Simulation summary

* Si0.5Ge0.5(100)-(2×1), with one H on each dimer atom, C atom (in CH3O; bonded to 3 H and O) of reacted HCHO (turned into CH3O (with H from the slab, on Si)), coverage 0.82 per nm²: r2SCAN ΔSCF on r2SCAN+rVV10 geometries (remark: not checked against measurements; one random arrangement of the alloy; other products may be lower) core-level C 1s binding-energy shift (relative to C bonded to 2 H and O in gaseous HCHO) -3.74 eV, initial-state part of the C 1s shift (relative to C bonded to 2 H and O in gaseous HCHO) -1.16 eV, final-state (screening) part of the C 1s shift (relative to C bonded to 2 H and O in gaseous HCHO) -2.58 eV
* clean β-Si3N4(0001) surface, C atom (bonded to 3 H and C; 2.6 Å above the adsorbate-free surface's top heavy atom) of intact adsorbed AlEt3, coverage 0.67 per nm²: PBEsol ΔSCF on r2SCAN+rVV10 geometries (remark: not checked against measurements; the surface is metastable, as it has a lower form; at best metastable, as a reacted form is lower) core-level C 1s binding-energy shift (relative to C bonded to 3 H and C in gaseous AlEt3) 0.52 eV